Computed values

Q: What does r²SCAN give for orthorhombic Y4C2F (Imma)?
A: The states at the Fermi level per eV per atom of its element (Y 4d) is 0.62, the states at the Fermi level per eV per atom of its element (C 2p) is 0.050 and the states at the Fermi level per eV per atom of its element (F 2p) is 0.023.

Q: What does r²SCAN give for orthorhombic YbNiGa4 (Cmcm)?
A: The states at the Fermi level per eV per atom of its element (Yb 5d) is 0.25, the states at the Fermi level per eV per atom of its element (Yb 4f) is 0.72, the states at the Fermi level per eV per atom of its element (Ni 3d) is 0.27, the states at the Fermi level per eV per atom of its element (Ga 4s) is 0.048 and the states at the Fermi level per eV per atom of its element (Ga 4p) is 0.18.

Task: estimate the r²SCAN result for trigonal InRhIrO6 (P-31c).
Answer: states at the Fermi level per eV per atom of its element (In 5s) 0.015, states at the Fermi level per eV per atom of its element (In 5p) 0.018, states at the Fermi level per eV per atom of its element (Rh 4d) 0.65, states at the Fermi level per eV per atom of its element (Ir 5d) 0.32 and states at the Fermi level per eV per atom of its element (O 2p) 0.14

Task: estimate the r²SCAN+rVV10 result for monoclinic Ba3AsI2 (C2/m).
Answer: states at the Fermi level per eV per atom of its element (Ba 5d) 0.70, states at the Fermi level per eV per atom of its element (As 4s) 0.001, states at the Fermi level per eV per atom of its element (As 4p) 0.058 and states at the Fermi level per eV per atom of its element (I 5p) 0.029

Q: What does r²SCAN give for V3IrPt2 (P4/mmm)?
A: The states at the Fermi level per eV per atom of its element (V 3d) is 0.94, the states at the Fermi level per eV per atom of its element (Ir 5d) is 0.40 and the states at the Fermi level per eV per atom of its element (Pt 5d) is 0.20.

Q: What does r²SCAN give for tetragonal SrAm3V4O16 (P-4m2)?
A: The states at the Fermi level per eV per atom of its element (Sr 4d) is 0.003, the states at the Fermi level per eV per atom of its element (Am 6d) is 0.033, the states at the Fermi level per eV per atom of its element (Am 5f) is 2.63, the states at the Fermi level per eV per atom of its element (V 3d) is 0.023 and the states at the Fermi level per eV per atom of its element (O 2p) is 0.076.

Task: estimate the r²SCAN result for monoclinic Pd2Pt3Cu4 (C2/m).
Answer: states at the Fermi level per eV per atom of its element (Pd 4d) 0.62, states at the Fermi level per eV per atom of its element (Pt 5d) 1.02 and states at the Fermi level per eV per atom of its element (Cu 3d) 0.31

Q: What does r²SCAN give for tetragonal Sr2RuPdN (P4/mmm)?
A: The states at the Fermi level per eV per atom of its element (Sr 4d) is 0.40, the states at the Fermi level per eV per atom of its element (Ru 4d) is 1.07, the states at the Fermi level per eV per atom of its element (Pd 4d) is 0.28 and the states at the Fermi level per eV per atom of its element (N 2p) is 0.21.

Task: estimate the r²SCAN+U result for triclinic Co3O2F4 (P-1).
Answer: states at the Fermi level per eV per atom of its element (Co 3d) 0.090, states at the Fermi level per eV per atom of its element (O 2p) 0.052 and states at the Fermi level per eV per atom of its element (F 2p) 0.005

Task: estimate the r²SCAN result for hexagonal Ti4AlC2Sb (P-6m2).
Answer: states at the Fermi level per eV per atom of its element (Ti 3d) 0.54, states at the Fermi level per eV per atom of its element (Al 3p) 0.11, states at the Fermi level per eV per atom of its element (C 2p) 0.040, states at the Fermi level per eV per atom of its element (Sb 5s) 0.016 and states at the Fermi level per eV per atom of its element (Sb 5p) 0.34

Q: What does r²SCAN+rVV10 give for monoclinic PtAlTe4 (C2/m)?
A: The states at the Fermi level per eV per atom of its element (Pt 5d) is 0.10, the states at the Fermi level per eV per atom of its element (Al 3p) is 0.079, the states at the Fermi level per eV per atom of its element (Te 5s) is 0.011 and the states at the Fermi level per eV per atom of its element (Te 5p) is 0.48.

Q: What does r²SCAN give for tetragonal Gd3Rh2Ag (P4/mmm)?
A: The states at the Fermi level per eV per atom of its element (Gd 5d) is 0.60, the states at the Fermi level per eV per atom of its element (Gd 4f) is 0.036, the states at the Fermi level per eV per atom of its element (Rh 4d) is 0.44 and the states at the Fermi level per eV per atom of its element (Ag 4d) is 0.052.

Task: estimate the r²SCAN result for cubic Ca2PdCu (Fm-3m).
Answer: states at the Fermi level per eV per atom of its element (Ca 3d) 0.56, states at the Fermi level per eV per atom of its element (Pd 4d) 0.085 and states at the Fermi level per eV per atom of its element (Cu 3d) 0.036

Task: estimate the r²SCAN result for tetragonal NaAlGe (P4/nmm).
Answer: states at the Fermi level per eV per atom of its element (Al 3p) 0.017, states at the Fermi level per eV per atom of its element (Ge 4s) 0.001 and states at the Fermi level per eV per atom of its element (Ge 4p) 0.21

Q: What does r²SCAN give for VRh2Al3 (P4/mmm)?
A: The states at the Fermi level per eV per atom of its element (V 3d) is 1.59, the states at the Fermi level per eV per atom of its element (Rh 4d) is 0.29 and the states at the Fermi level per eV per atom of its element (Al 3p) is 0.20.

Task: estimate the r²SCAN result for hexagonal Ti6MnSn2 (P-62m).
Answer: states at the Fermi level per eV per atom of its element (Ti 3d) 0.74, states at the Fermi level per eV per atom of its element (Mn 3d) 0.70, states at the Fermi level per eV per atom of its element (Sn 5s) 0.010 and states at the Fermi level per eV per atom of its element (Sn 5p) 0.11

Task: estimate the r²SCAN result for tetragonal MoCoRu2 (P4/mmm).
Answer: states at the Fermi level per eV per atom of its element (Mo 4d) 0.37, states at the Fermi level per eV per atom of its element (Co 3d) 0.86 and states at the Fermi level per eV per atom of its element (Ru 4d) 0.74

Task: estimate the r²SCAN result for orthorhombic Ni3Sn (Pmmn).
Answer: states at the Fermi level per eV per atom of its element (Ni 3d) 0.62, states at the Fermi level per eV per atom of its element (Sn 5s) 0.040 and states at the Fermi level per eV per atom of its element (Sn 5p) 0.23

Task: estimate the r²SCAN result for tetragonal Pd2CuIn3 (P4/mmm).
Answer: states at the Fermi level per eV per atom of its element (Pd 4d) 0.18, states at the Fermi level per eV per atom of its element (Cu 3d) 0.10, states at the Fermi level per eV per atom of its element (In 5s) 0.10 and states at the Fermi level per eV per atom of its element (In 5p) 0.28

Task: estimate the r²SCAN result for ScRu5Ga4 (P4/mmm).
Answer: states at the Fermi level per eV per atom of its element (Sc 3d) 0.31, states at the Fermi level per eV per atom of its element (Ru 4d) 1.51, states at the Fermi level per eV per atom of its element (Ga 4s) 0.014 and states at the Fermi level per eV per atom of its element (Ga 4p) 0.16

Task: estimate the r²SCAN+U result for triclinic CuMn7(PO4)12 (P1).
Answer: states at the Fermi level per eV per atom of its element (Cu 3d) 0.089, states at the Fermi level per eV per atom of its element (Mn 3d) 0.087, states at the Fermi level per eV per atom of its element (P 3p) 0.003 and states at the Fermi level per eV per atom of its element (O 2p) 0.39

Task: estimate the r²SCAN result for orthorhombic Y2ScB6 (Pbam).
Answer: states at the Fermi level per eV per atom of its element (Y 4d) 0.68, states at the Fermi level per eV per atom of its element (Sc 3d) 0.69 and states at the Fermi level per eV per atom of its element (B 2p) 0.16

Q: What does r²SCAN give for tetragonal LiHfPd6 (P4/mmm)?
A: The states at the Fermi level per eV per atom of its element (Hf 5d) is 0.76 and the states at the Fermi level per eV per atom of its element (Pd 4d) is 0.74.

Task: estimate the r²SCAN result for Ta7Ru6B8 (P6/m).
Answer: states at the Fermi level per eV per atom of its element (Ta 5d) 0.58, states at the Fermi level per eV per atom of its element (Ru 4d) 0.64 and states at the Fermi level per eV per atom of its element (B 2p) 0.096